Simulation summary

We ran r2SCAN on GaTi3N4 (space group I4/mmm) and found that its cell volume per atom is 9.5 A^3/atom.
When CoNi2Zn2P2S2 (space group R-3m) is calculated with r²SCAN+rVV10 (remark: the magnetic order is undecided), the magnetization M is 0.15 μB per atom.
We ran r2SCAN on CdBe2O3 (space group C2/c) and found that its mass density is 5.41 g/cm³, its formation energy with respect to competing phases is 42 meV/atom and its crystal binding energy relative to isolated atoms is 5.23 eV atom⁻¹.
We ran r2SCAN on Fe3NiN (space group Pm-3m) and found that its mass density is 7.47 g/cm³, its formation energy with respect to competing phases is 57 meV/atom, its crystal binding energy relative to isolated atoms is 4.74 eV atom⁻¹ and its electronic density of states at the Fermi level N(EF) is 0.73 per eV per atom.
We ran r2SCAN on UTi (11-20) (space group P6/mmm) and found that its vacuum work function is 3.84 eV.
When MgV2Se4 (space group C2/m) is calculated with HSE06+D3 (remark: the magnetic order is undecided), the magnetization M is 0.57 μB per atom.
We ran r2SCAN on TbFe4Ge2 (space group P42/mnm) and found that its B0 is 126 GPa.
When CuNiCoSnS4 (space group P1) is calculated with r²SCAN+rVV10, the cell volume per atom is 18.8 A^3/atom.